Computed values

crystal, symmetry, case, functional, result
MnFe2Ni3, C2/m, (100) in-plane biaxial strain of -1.5%, DFT (PBEsol), longest Fe bond length in the first coordination shell 2.540 Å; out-of-plane strain normal to (100) 1.443 %
CoFe, Amm2, -0.5% uniaxial strain along [001], DFT (PBE), longest Fe bond length in the first coordination shell 2.477 Å; mean transverse normal strain 0.144 %
FeNi4, C2/m, "ε_[100] = -0.8%, uniaxial", DFT (PBE), longest Fe bond length in the first coordination shell 2.518 Å; mean transverse normal strain 0.202 %
orthorhombic FeSe, Cmme, (001) in-plane biaxial strain of -0.75%, rVV10, longest Fe bond length in the first coordination shell 2.625 Å; out-of-plane strain normal to (001) 0.646 %
NiFe, C2/m, (100) in-plane biaxial strain of -0.75%, DFT (PBE), longest Fe bond length in the first coordination shell 2.586 Å; out-of-plane strain normal to (100) 0.468 %
HFeSe2, Pnnm, +2% biaxial strain in the (001) plane, DFT (PBE), longest Fe bond length in the first coordination shell 2.487 Å; out-of-plane strain normal to (001) -1.239 %
Fe3Co5B4, Amm2, "ε_[010] = +3%, uniaxial", DFT (PBE), longest Fe bond length in the first coordination shell 2.760 Å; mean transverse normal strain -0.897 %
Fe3CoPt4Ni4, Pmm2, "ε_[100] = -1%, uniaxial", DFT (PBE), longest Fe bond length in the first coordination shell 2.732 Å; mean transverse normal strain 0.374 %
Fe5Co3PtNi, Amm2, -, DFT (PBEsol), longest Fe bond length in the first coordination shell 2.629 Å
FeCo3, Pmmm, "ε_[010] = -1%, uniaxial", DFT (PBEsol), longest Fe bond length in the first coordination shell 2.478 Å; mean transverse normal strain 0.400 %
Fe2Co3Ni3, Pmmm, (001) in-plane biaxial strain of +3%, DFT (PBEsol), longest Fe bond length in the first coordination shell 2.544 Å; out-of-plane strain normal to (001) -4.008 %
Fe3Pt2Ni3, Pmmm, -, DFT (PBE), longest Fe bond length in the first coordination shell 2.621 Å